First-principles data

We ran DFT-r2SCAN on the 12 O atoms (those within 4 Å of the defect) at an O vacancy holding one H (charge +1; as H on metal; the missing O was bonded to 2 In, 1 Ga and 1 Zn; nearest metals Ga at 1.9 Å, Zn at 2.5 Å, In at 2.7 Å, In at 3.1 Å and In at 3.6 Å) in a-In–Ga–Zn–O with cation ratio In:Ga:Zn = 3:2:1 (remark: not checked against measurements; a learned potential made the glass; without the cell's charged background, about 0.2 eV higher per unit of positive charge) and found that its initial-state ⟨E_B(defect) − E_B(no defect)⟩ for the O 1s level of the same atoms is 0.12 eV.
When the 12 O atoms (those within 4 Å of the defect) at an O vacancy holding one H (charge +1; as H on metal; the missing O was bonded to 1 In, 1 Ga and 2 Zn; nearest metals Ga at 1.9 Å, Zn at 2.4 Å, Zn at 2.5 Å, In at 2.8 Å and Ga at 3.3 Å) in a-InGaZnO₄ model prepared by cooling at 270 K/ps is calculated with DFT-r2SCAN (remark: not checked against measurements; a learned potential made the glass; without the cell's charged background, about 0.2 eV higher per unit of positive charge), the initial-state ⟨E_B(defect) − E_B(no defect)⟩ for the O 1s level of the same atoms is 0.15 eV.
We ran PBEsol on HSE06 geometries on the model's 7 O atoms bonded to four Hf in the amorphous HfO2 in a stack of HfO₂/SiO₂/Si₀.₇₅Ge₀.₂₅(001) (channel strained to Si) (remark: atoms' shifts narrowly missed their lab check; one small model of the interface; the alloy is an ordered stand-in; includes this model's interface dipole) and found that its average initial-state O 1s XPS shift from the mean binding energy inside the amorphous SiO₂ on the top side of the channel is 0.12 eV, its minimum initial-state ΔBE(O 1s) vs. the interior average of the amorphous SiO₂ on top of the channel is -0.25 eV and its O 1s initial-state CLS, maximum (ref. mean line inside a-SiO₂ on top channel face) is 0.58 eV.
We ran DFT-r2SCAN on the 13 O atoms (those within 4 Å of the defect) at an O vacancy holding one H (charge -1; as H on metal; the missing O was bonded to 2 In and 2 Zn; nearest metals Zn at 1.9 Å, In at 1.9 Å, Zn at 2.3 Å, In at 2.6 Å and Zn at 3.7 Å) in a-In–Ga–Zn–O with cation ratio In:Ga:Zn = 2:1:3 (remark: not checked against measurements; a learned potential made the glass; it may ionize in a larger cell; metals trap two of the electrons, and in HSE06 such forms are almost never as stable as charge +1; without the cell's charged background, about 0.2 eV higher per unit of positive charge) and found that its initial-state ⟨E_B(defect) − E_B(no defect)⟩ for the O 1s level of the same atoms is -0.10 eV.
When the 13 O atoms (those within 4 Å of the defect) at an O vacancy (charge 0; the missing O was bonded to 4 In; nearest metals In at 1.7 Å, In at 2.3 Å, In at 2.6 Å, In at 2.7 Å and Ga at 3.4 Å) in a-In–Ga–Zn–O with cation ratio In:Ga:Zn = 10:1:1 is calculated with DFT-r2SCAN (remark: not checked against measurements; a learned potential made the glass; it may ionize in a larger cell), the initial-state ⟨E_B(defect) − E_B(no defect)⟩ for the O 1s level of the same atoms is 0.07 eV.
We ran DFT-r2SCAN on the 11 O atoms (those within 4 Å of the defect) at an O vacancy (charge 0; the missing O was bonded to 2 In and 2 Zn; nearest metals Zn at 2.1 Å, In at 2.3 Å, Zn at 2.3 Å, In at 2.5 Å and Zn at 2.9 Å) in a-In–Ga–Zn–O with cation ratio In:Ga:Zn = 5:1:6 (remark: not checked against measurements; a learned potential made the glass; it may ionize in a larger cell) and found that its initial-state ⟨E_B(defect) − E_B(no defect)⟩ for the O 1s level of the same atoms is 0.30 eV.
We ran DFT-r2SCAN on the 11 O atoms (those within 4 Å of the defect) at interstitial H (charge -1; as H on metal; nearest metals In at 1.9 Å, In at 2.0 Å, In at 2.4 Å, Ga at 2.7 Å and Ga at 3.2 Å) in a-InGaO (In:Ga = 2:1) (remark: not checked against measurements; a learned potential made the glass; usually not the lowest form at this charge; without the cell's charged background, about 0.2 eV higher per unit of positive charge) and found that its initial-state ⟨E_B(defect) − E_B(no defect)⟩ for the O 1s level of the same atoms is -0.09 eV.
When the 14 non-hydroxyl O atoms (those within 4 Å of the defect) at interstitial H (charge +1; as a hydroxyl; nearest metals Ga at 2.3 Å, Ga at 2.6 Å, Ga at 2.6 Å, Ga at 2.7 Å and Ga at 2.9 Å) in a-InGaO (In:Ga = 1:5) is calculated with DFT-r2SCAN (remark: not checked against measurements; a learned potential made the glass; without the cell's charged background, about 0.2 eV higher per unit of positive charge), the initial-state ⟨E_B(defect) − E_B(no defect)⟩ for the O 1s level of the same atoms is 0.18 eV.
When the 12 O atoms (those within 4 Å of the defect) at an O vacancy holding one H (charge -1; as H on metal; the missing O was bonded to 3 Ga; nearest metals Ga at 1.8 Å, Ga at 1.9 Å, Ga at 2.4 Å, Ga at 3.3 Å and Ga at 3.6 Å) in Ga₂O₃ in the amorphous state is calculated with DFT-r2SCAN (remark: not checked against measurements; a learned potential made the glass; metals trap two of the electrons, and in HSE06 such forms are almost never as stable as charge +1; without the cell's charged background, about 0.2 eV higher per unit of positive charge), the initial-state ⟨E_B(defect) − E_B(no defect)⟩ for the O 1s level of the same atoms is 0.27 eV.
When the 14 non-hydroxyl O atoms (those within 4 Å of the defect) at interstitial H (charge -1; as a hydroxyl; nearest metals Zn at 2.5 Å, Zn at 2.7 Å, Zn at 2.8 Å, Ga at 2.9 Å and Ga at 3.0 Å) in a-GaZnO (Ga:Zn = 1:2) is calculated with DFT-r2SCAN (remark: not checked against measurements; a learned potential made the glass; it may ionize in a larger cell; metals trap two of the electrons, and in HSE06 such forms are almost never as stable as charge +1; without the cell's charged background, about 0.2 eV higher per unit of positive charge), the initial-state ⟨E_B(defect) − E_B(no defect)⟩ for the O 1s level of the same atoms is -0.08 eV.
When the model's 8 O atoms bonded to two In and one Al in the amorphous Al2O3 in a stack of In-terminated InP(001) capped with Al₂O₃ is calculated with PBEsol on HSE06 geometries (remark: atoms' shifts narrowly missed their lab check; one small model of the interface), the mean initial-state ΔBE(O 1s) relative to the a-Al₂O₃ interior average is 0.30 eV, the lowest initial-state O 1s BE shift with respect to the average line position inside the a-Al₂O₃ is -0.30 eV and the maximum initial-state O 1s XPS chemical shift, measured from the mean peak position inside the amorphous Al₂O₃ is 0.84 eV.
We ran DFT-r2SCAN on the 14 non-hydroxyl O atoms (those within 4 Å of the defect) at interstitial H (charge +1; as a hydroxyl; nearest metals In at 2.7 Å, In at 2.7 Å, Ga at 2.8 Å, In at 2.8 Å and In at 2.9 Å) in amorphous In-Ga oxide (In:Ga = 1:1) (remark: not checked against measurements; a learned potential made the glass; includes a lasting rearrangement of the glass; without the cell's charged background, about 0.2 eV higher per unit of positive charge) and found that its initial-state ⟨E_B(defect) − E_B(no defect)⟩ for the O 1s level of the same atoms is 0.11 eV.
We ran DFT-r2SCAN on the 15 O atoms (those within 4 Å of the defect) at an O vacancy holding one H (charge -1; as H on metal; the missing O was bonded to 2 In and 1 Zn; nearest metals In at 1.7 Å, In at 2.1 Å, Zn at 2.1 Å, In at 3.4 Å and In at 3.5 Å) in amorphous In-Ga-Zn oxide (In:Ga:Zn = 4:2:3) (remark: not checked against measurements; a learned potential made the glass; metals trap two of the electrons, and in HSE06 such forms are almost never as stable as charge +1; without the cell's charged background, about 0.2 eV higher per unit of positive charge) and found that its initial-state ⟨E_B(defect) − E_B(no defect)⟩ for the O 1s level of the same atoms is -0.08 eV.
We ran PBEsol on HSE06 geometries on the model's 2 O atoms bonded to three In and one Ga in the amorphous InGaZnO4 in a stack of a-HfO₂ on a-InGaZnO₄ (remark: atoms' shifts narrowly missed their lab check; one small model of the interface) and found that its mean initial-state ΔBE(O 1s) relative to the a-InGaZnO₄ interior average is -0.19 eV, its lowest initial-state O 1s BE shift with respect to the average line position inside the a-InGaZnO₄ is -0.30 eV and its maximum initial-state O 1s XPS chemical shift, measured from the mean peak position inside the amorphous InGaZnO₄ is -0.08 eV.
When the 13 O atoms (those within 4 Å of the defect) at an O vacancy (charge +2; the missing O was bonded to 4 In; nearest metals In at 2.1 Å, In at 2.4 Å, In at 2.5 Å, In at 2.6 Å and Zn at 3.7 Å) in a-In–Ga–Zn–O with cation ratio In:Ga:Zn = 5:1:3 is calculated with DFT-r2SCAN (remark: not checked against measurements; a learned potential made the glass; without the cell's charged background, about 0.2 eV higher per unit of positive charge), the initial-state ⟨E_B(defect) − E_B(no defect)⟩ for the O 1s level of the same atoms is 0.28 eV.
When the 14 non-hydroxyl O atoms (those within 4 Å of the defect) at interstitial H (charge +1; as a hydroxyl; nearest metals Zn at 2.4 Å, Ga at 2.6 Å, Ga at 2.6 Å, Zn at 2.8 Å and Zn at 2.8 Å) in a-GaZnO (Ga:Zn = 5:1) is calculated with DFT-r2SCAN (remark: not checked against measurements; a learned potential made the glass; without the cell's charged background, about 0.2 eV higher per unit of positive charge), the initial-state ⟨E_B(defect) − E_B(no defect)⟩ for the O 1s level of the same atoms is 0.16 eV.
We ran DFT-r2SCAN on the 12 O atoms (those within 4 Å of the defect) at an O vacancy (charge +2; the missing O was bonded to 4 Zn; nearest metals Zn at 2.0 Å, Zn at 2.1 Å, Zn at 2.2 Å, Zn at 2.8 Å and Zn at 3.3 Å) in a-In–Ga–Zn–O with cation ratio In:Ga:Zn = 1:1:4 (remark: not checked against measurements; a learned potential made the glass; without the cell's charged background, about 0.2 eV higher per unit of positive charge) and found that its initial-state ⟨E_B(defect) − E_B(no defect)⟩ for the O 1s level of the same atoms is 0.10 eV.
When the 90 O atoms in a-In–Ga–Zn–O with cation ratio In:Ga:Zn = 1:1:2 (pristine, quenched model 6) is calculated with DFT-r2SCAN (remark: not checked against measurements; a learned potential made the glass), the average initial-state O 1s binding energy shift of the 3 atoms bonded to 1 In and 2 Ga, relative to the average over all O atoms is 0.00 eV, the average initial-state O 1s binding energy shift of the 8 atoms coordinated by 1 In, 1 Ga and 1 Zn relative to the overall O average is -0.18 eV, the average initial-state O 1s binding energy shift of the 13 atoms coordinated by 1 In, 1 Ga and 2 Zn relative to the overall O average is 0.14 eV, the average initial-state O 1s binding energy shift of the 9 atoms bonded to 1 In and 3 Zn, relative to the average over all O atoms is -0.04 eV and the mean initial-state 1s binding energy of the 3 O atoms bound to 4 Zn minus that of all O atoms is 0.08 eV.
When the 11 O atoms (those within 4 Å of the defect) at interstitial H (charge -1; as H on metal; nearest metals Zn at 1.7 Å, In at 2.0 Å, In at 2.6 Å, Zn at 3.0 Å and Ga at 3.1 Å) in a-In–Ga–Zn–O with cation ratio In:Ga:Zn = 1:2:1 is calculated with DFT-r2SCAN (remark: not checked against measurements; a learned potential made the glass; usually not the lowest form at this charge; without the cell's charged background, about 0.2 eV higher per unit of positive charge), the initial-state ⟨E_B(defect) − E_B(no defect)⟩ for the O 1s level of the same atoms is -0.14 eV.
When the 12 O atoms (those within 4 Å of the defect) at an O vacancy (charge +2; the missing O was bonded to 2 In, 1 Ga and 1 Zn; nearest metals Ga at 2.1 Å, In at 2.3 Å, Zn at 2.5 Å, In at 2.7 Å and Ga at 3.6 Å) in a-In–Ga–Zn–O with cation ratio In:Ga:Zn = 1:3:2 is calculated with DFT-r2SCAN (remark: not checked against measurements; a learned potential made the glass; includes a lasting rearrangement of the glass; without the cell's charged background, about 0.2 eV higher per unit of positive charge), the initial-state ⟨E_B(defect) − E_B(no defect)⟩ for the O 1s level of the same atoms is 0.18 eV.
When the model's 3 O atoms bonded to two Al in the amorphous Al2O3 in a stack of TaN(001)/a-Al₂O₃/TaN(001) stack with 4.8 extra O atoms per nm² is calculated with PBEsol on r²SCAN geometries (remark: atoms' shifts narrowly missed their lab check; one small model of the interface; the stack has a lower, rebuilt form; the shift's zero is unsure by a few tenths of an eV), the average initial-state O 1s core-level shift relative to the mean line in amorphous Al₂O₃ 3 to 5.5 Å from the metal is -1.22 eV, the lowest oxygen 1s core-level binding-energy shift (initial state) from the average over the amorphous Al₂O₃ region 3 to 5.5 Å from the metal is -1.36 eV and the highest O 1s binding energy shift in the initial-state approximation, relative to the average binding energy in amorphous Al₂O₃ at 3–5.5 Å from the metal is -1.04 eV.
When the 13 non-hydroxyl O atoms (those within 4 Å of the defect) at interstitial H (charge +1; as a hydroxyl; nearest metals Ga at 2.4 Å, Zn at 2.4 Å, Zn at 2.6 Å, Ga at 3.2 Å and Zn at 3.4 Å) in a-In–Ga–Zn–O with cation ratio In:Ga:Zn = 1:3:6 is calculated with DFT-r2SCAN (remark: not checked against measurements; a learned potential made the glass; without the cell's charged background, about 0.2 eV higher per unit of positive charge), the initial-state ⟨E_B(defect) − E_B(no defect)⟩ for the O 1s level of the same atoms is 0.13 eV.
We ran DFT-r2SCAN on the 14 O atoms (those within 4 Å of the defect) at interstitial H (charge -1; as H on metal; nearest metals Zn at 1.6 Å, In at 2.0 Å, In at 3.3 Å, Ga at 3.4 Å and In at 3.6 Å) in a-In–Ga–Zn–O with cation ratio In:Ga:Zn = 2:2:1 (remark: not checked against measurements; a learned potential made the glass; usually not the lowest form at this charge; includes a lasting rearrangement of the glass; without the cell's charged background, about 0.2 eV higher per unit of positive charge) and found that its initial-state ⟨E_B(defect) − E_B(no defect)⟩ for the O 1s level of the same atoms is -0.10 eV.
When the model's 8 O atoms bonded to two Hf and one Si in the amorphous HfO2 in a stack of HfO2/SiO2 on Si(110) is calculated with PBEsol on HSE06 geometries (remark: atoms' shifts narrowly missed their lab check; one small model of the interface; includes this model's interface dipole), the average initial-state O 1s XPS shift from the mean binding energy inside the amorphous SiO₂ on the top side of the channel is 0.18 eV, the minimum initial-state ΔBE(O 1s) vs. the interior average of the amorphous SiO₂ on top of the channel is -0.27 eV and the O 1s initial-state CLS, maximum (ref. mean line inside a-SiO₂ on top channel face) is 0.66 eV.
When the model's 55 O atoms bonded to two Si in the amorphous SiO2 in a stack of amorphous Al2O3 on amorphous SiO2 is calculated with PBEsol on HSE06 geometries (remark: atoms' shifts narrowly missed their lab check; one small model of the interface; includes this model's interface dipole), the mean initial-state ΔBE(O 1s) relative to the a-Al₂O₃ interior average is 0.06 eV, the lowest initial-state O 1s BE shift with respect to the average line position inside the a-Al₂O₃ is -0.55 eV and the maximum initial-state O 1s XPS chemical shift, measured from the mean peak position inside the amorphous Al₂O₃ is 1.32 eV.
When the model's 11 O atoms bonded to four Hf in the amorphous HfO2 in a stack of a-HfO₂ on a-InGa₃Zn₂O₈ is calculated with PBEsol on HSE06 geometries (remark: atoms' shifts narrowly missed their lab check; one small model of the interface; includes this model's interface dipole), the mean initial-state ΔBE(O 1s) relative to the a-InGa₃Zn₂O₈ interior average is -0.57 eV, the lowest initial-state O 1s BE shift with respect to the average line position inside the a-InGa₃Zn₂O₈ is -0.97 eV and the maximum initial-state O 1s XPS chemical shift, measured from the mean peak position inside the amorphous InGa₃Zn₂O₈ is -0.10 eV.
We ran DFT-r2SCAN on the 11 O atoms (those within 4 Å of the defect) at interstitial H (charge -1; as H on metal; nearest metals In at 1.9 Å, In at 2.0 Å, Ga at 3.2 Å, Ga at 3.3 Å and In at 3.3 Å) in a-In–Ga–Zn–O with cation ratio In:Ga:Zn = 2:1:1 (remark: not checked against measurements; a learned potential made the glass; usually not the lowest form at this charge; without the cell's charged background, about 0.2 eV higher per unit of positive charge) and found that its initial-state ⟨E_B(defect) − E_B(no defect)⟩ for the O 1s level of the same atoms is -0.10 eV.
We ran PBEsol on HSE06 geometries on the model's 20 O atoms bonded to two Zr and one Hf in the orthorhombic Hf0.5Zr0.5O2 in a stack of orthorhombic-phase (100) Hf₀.₅Zr₀.₅O₂ on top of a-Al₂O₃ (remark: atoms' shifts narrowly missed their lab check; one small model of the interface; the alloy is an ordered stand-in) and found that its mean initial-state O 1s binding-energy shift (relative to the mean line inside the orthorhombic Hf0.5Zr0.5O2) is -0.17 eV, its lowest initial-state O 1s binding-energy shift (relative to the mean line inside the orthorhombic Hf0.5Zr0.5O2) is -0.45 eV and its highest initial-state O 1s binding-energy shift (relative to the mean line inside the orthorhombic Hf0.5Zr0.5O2) is 0.03 eV.
When the 13 non-hydroxyl O atoms (those within 4 Å of the defect) at interstitial H (charge +1; as a hydroxyl; nearest metals In at 2.5 Å, In at 2.7 Å, In at 2.7 Å, In at 2.9 Å and In at 3.0 Å) in a-InGaO (In:Ga = 3:1) is calculated with DFT-r2SCAN (remark: not checked against measurements; a learned potential made the glass; includes a lasting rearrangement of the glass; without the cell's charged background, about 0.2 eV higher per unit of positive charge), the initial-state ⟨E_B(defect) − E_B(no defect)⟩ for the O 1s level of the same atoms is 0.04 eV.
When the model's 34 O atoms bonded to four Hf in the amorphous HfO2 in a stack of W(110)/amorphous HfO₂/W(110) stack is calculated with PBEsol on r²SCAN geometries (remark: atoms' shifts narrowly missed their lab check; one small model of the interface; the stack has a lower, rebuilt form; the shift's zero is unsure by a few tenths of an eV), the average initial-state O 1s core-level shift relative to the mean line in amorphous HfO₂ 3 to 5.5 Å from the metal is 0.22 eV, the lowest oxygen 1s core-level binding-energy shift (initial state) from the average over the amorphous HfO₂ region 3 to 5.5 Å from the metal is -0.38 eV and the highest O 1s binding energy shift in the initial-state approximation, relative to the average binding energy in amorphous HfO₂ at 3–5.5 Å from the metal is 0.65 eV.
When the 11 O atoms (those within 4 Å of the defect) at an O vacancy holding one H (charge -1; as H on metal; the missing O was bonded to 2 In, 1 Ga and 1 Zn; nearest metals Zn at 1.9 Å, In at 2.0 Å, In at 2.5 Å, Ga at 2.6 Å and Zn at 3.2 Å) in a-In–Ga–Zn–O with cation ratio In:Ga:Zn = 2:1:2 is calculated with DFT-r2SCAN (remark: not checked against measurements; a learned potential made the glass; metals trap two of the electrons, and in HSE06 such forms are almost never as stable as charge +1; without the cell's charged background, about 0.2 eV higher per unit of positive charge), the initial-state ⟨E_B(defect) − E_B(no defect)⟩ for the O 1s level of the same atoms is 0.08 eV.
When the 12 O atoms (those within 4 Å of the defect) at interstitial H (charge -1; as H on metal; nearest metals In at 2.0 Å, In at 2.0 Å, In at 2.8 Å, In at 2.9 Å and In at 3.0 Å) in a-In–Ga–Zn–O with cation ratio In:Ga:Zn = 3:1:1 is calculated with DFT-r2SCAN (remark: not checked against measurements; a learned potential made the glass; usually not the lowest form at this charge; includes a lasting rearrangement of the glass; without the cell's charged background, about 0.2 eV higher per unit of positive charge), the initial-state ⟨E_B(defect) − E_B(no defect)⟩ for the O 1s level of the same atoms is -0.10 eV.